DFT results

titanium disilicide (TiSi2) (Cmcm), Al-for-Ti substitution by r²SCAN (remark: not checked against measurements) -> formation energy relative to that of Al's most stable site (extreme Ti-rich limit, where a native defect costs no energy) 4.08 eV, formation energy relative to that of Al's most stable site (extreme Si-rich limit, where a native defect costs no energy) 0.43 eV, formation energy relative to that of Al's most stable site (chemical potentials midway between their two extremes) 2.25 eV
zirconium disilicide (ZrSi2) (Cmcm), Al-for-Si substitution, the 4c Si site whose nearest neighbor is Si at 2.60 Å by GGA-PBEsol (remark: not checked against measurements) -> formation energy relative to that of Al's most stable site (extreme Zr-rich limit, where a native defect costs no energy) 0.00 eV, formation energy relative to that of Al's most stable site (extreme Si-rich limit, where a native defect costs no energy) 0.45 eV, formation energy relative to that of Al's most stable site (chemical potentials midway between their two extremes) 0.00 eV
platinum monosilicide (PtSi) (Pnma), Al-for-Pt substitution by GGA-PBEsol (remark: not checked against measurements; the crystal distorts easily, so it may depend on the cell) -> formation energy relative to that of Al's most stable site (extreme Pt-rich limit, where a native defect costs no energy) 2.89 eV, formation energy relative to that of Al's most stable site (extreme Si-rich limit, where a native defect costs no energy) 0.96 eV, formation energy relative to that of Al's most stable site (chemical potentials midway between their two extremes) 1.92 eV
tungsten silicide (WSi2) (I4/mmm), Al-for-Si substitution by r²SCAN (remark: not checked against measurements) -> formation energy relative to that of Al's most stable site (extreme W-rich limit, where a native defect costs no energy) 0.00 eV, formation energy relative to that of Al's most stable site (extreme Si-rich limit, where a native defect costs no energy) 0.84 eV, formation energy relative to that of Al's most stable site (chemical potentials midway between their two extremes) 0.00 eV
dinickel silicide (Ni2Si) (Pnma), Al-for-Ni substitution, the 4c Ni site whose nearest neighbor is Si at 2.29 Å by GGA-PBEsol (remark: not checked against measurements) -> formation energy relative to that of Al's most stable site (extreme Ni-rich limit, where a native defect costs no energy) 2.82 eV, formation energy relative to that of Al's most stable site (extreme Si-rich limit, where a native defect costs no energy) 0.37 eV, formation energy relative to that of Al's most stable site (chemical potentials midway between their two extremes) 1.19 eV
titanium monosilicide (TiSi) (Pnma), Al-for-Ti substitution by r²SCAN (remark: not checked against measurements) -> formation energy relative to that of Al's most stable site (extreme Ti-rich limit, where a native defect costs no energy) 4.75 eV, formation energy relative to that of Al's most stable site (extreme Si-rich limit, where a native defect costs no energy) 0.00 eV, formation energy relative to that of Al's most stable site (chemical potentials midway between their two extremes) 1.24 eV
niobium disilicide (NbSi2) (P6_222), Al-for-Nb substitution by GGA-PBEsol (remark: not checked against measurements) -> formation energy relative to that of Al's most stable site (extreme Nb-rich limit, where a native defect costs no energy) 4.93 eV, formation energy relative to that of Al's most stable site (extreme Si-rich limit, where a native defect costs no energy) 0.00 eV, formation energy relative to that of Al's most stable site (chemical potentials midway between their two extremes) 1.66 eV
vanadium disilicide (VSi2) (P6_222), Al-for-Si substitution by RPBE (remark: not checked against measurements) -> formation energy relative to that of Al's most stable site (extreme V-rich limit, where a native defect costs no energy) 0.00 eV, formation energy relative to that of Al's most stable site (extreme Si-rich limit, where a native defect costs no energy) 1.33 eV, formation energy relative to that of Al's most stable site (chemical potentials midway between their two extremes) 0.00 eV
ruthenium monosilicide (RuSi) (Pm-3m), Al-for-Ru substitution by r²SCAN (remark: not checked against measurements) -> formation energy relative to that of Al's most stable site (extreme Ru-rich limit, where a native defect costs no energy) 2.92 eV, formation energy relative to that of Al's most stable site (extreme Si-rich limit, where a native defect costs no energy) 1.45 eV, formation energy relative to that of Al's most stable site (chemical potentials midway between their two extremes) 2.18 eV
nickel disilicide (NiSi2) (Fm-3m), Al-for-Ni substitution by GGA-PBEsol (remark: not checked against measurements; the real crystal may never be dilute in its defects) -> formation energy relative to that of Al's most stable site (extreme Ni-rich limit, where a native defect costs no energy) 2.85 eV, formation energy relative to that of Al's most stable site (extreme Si-rich limit, where a native defect costs no energy) 0.72 eV, formation energy relative to that of Al's most stable site (chemical potentials midway between their two extremes) 1.79 eV